KNa11Al4F24 (space group #146), (10-11) surface by DFT (r2SCAN) => specific surface energy 0.6 J/m2
FePtSb5As (space group #12), (100) surface, no spin by DFT (r2SCAN) => specific surface energy 1.0 J/m2
HgCdSbP3 (space group #76), (111) surface by DFT (r2SCAN) (remark: may be polar) => specific surface energy 0.4 J/m2
Ti2Ni-type Hf2Ni, (331) surface, no spin by DFT (r2SCAN) => specific surface energy 2.1 J/m2
Hf3NiGe3 (space group #12), (20-1) surface, no spin by DFT (r2SCAN) => specific surface energy 1.5 J/m2
Rh3AlBi2 (space group P-62m), (10-10) surface by DFT (r2SCAN) => specific surface energy 0.8 J/m2
Pd3S8 (space group #148), (10-11) surface by DFT (r2SCAN) => specific surface energy 0.3 J/m2
Rh5Si3 (space group #55), (041) surface by DFT (r2SCAN) => specific surface energy 2.0 J/m2
TiSi39C40 (space group Pm), (001) surface by DFT (r2SCAN) (remark: may be polar) => specific surface energy 3.9 J/m2
ZnGaAlSiN4 (space group I-4), (112) surface by DFT (r2SCAN) (remark: may be polar) => specific surface energy 3.1 J/m2
ScGe3 (space group #63), (111) surface by DFT (r2SCAN) => specific surface energy 1.0 J/m2
Cs5SiBiAs2 (space group #62), (101) surface by DFT (r2SCAN) => specific surface energy 0.2 J/m2
RbSnF3 (space group #62), (010) surface by DFT (r2SCAN) => specific surface energy 0.2 J/m2
LaHTe (space group P-6m2), (20-21) surface by DFT (r2SCAN) => specific surface energy 0.8 J/m2
Mn3Bi2Sb (space group #194), (20-21) surface by DFT (r2SCAN) => specific surface energy 0.7 J/m2
AgPbBi3Te3 (space group Pm-3m), (310) surface by r2SCAN+rVV10 (remark: perhaps lowered by a distortion) => specific surface energy 0.4 J/m2
La6Mg23Si (space group #225), (111) surface by DFT (r2SCAN) => specific surface energy 0.9 J/m2
RhGa8 (space group I4/mcm), (110) surface by DFT (r2SCAN) => specific surface energy 0.8 J/m2
CsIn2Sb2 (space group #164), (10-11) surface by r2SCAN+rVV10 => specific surface energy 0.4 J/m2
bismuth pyrotitanate (space group #46), (011) surface by DFT (r2SCAN) => specific surface energy 0.8 J/m2
Bi4Ru3IrO14 (space group #166), (0001) surface by DFT (r2SCAN) => specific surface energy 1.0 J/m2
BeGaAsTe (space group P3m1), (01-11) surface by r2SCAN+rVV10 (remark: may be polar) => specific surface energy 0.8 J/m2
tellurite (tellurium dioxide), (001) surface by r2SCAN+rVV10 => specific surface energy 0.2 J/m2
Bi2O2ICl (space group P4/nmm), (001) surface, another cut by r2SCAN+rVV10 => specific surface energy 0.2 J/m2